| compound | symmetry | system | functional | remark | result |
|---|---|---|---|---|---|
| Hf6Ir5Rh | P-1 | neutral Ir vacancy (next to 7 Hf and 4 Ir), 24-atom cell, from the pure elements | r2SCAN+rVV10 | doubtful: it includes the strain energy of another functional's geometry | ΔE$_{f}$ 2.82 eV |
| tetragonal Pt$_{7}$Cu$_{5}$ | P4mm, No. 99 | Ni$_{Pt}$ (site 4 of 7), 14.3% Ni | HSE06 hybrid DFT | - | density of states N(E) averaged over approximately E$_{F}$ ± 0.4 eV 0.459 states/eV per atom; electron spin polarization in an energy window around E$_{F}$ -10.49 %; net μ$_{spin}$ per cell 1.599 Bohr magnetons; maximum atom-resolved spin moment 1.182 Bohr magnetons |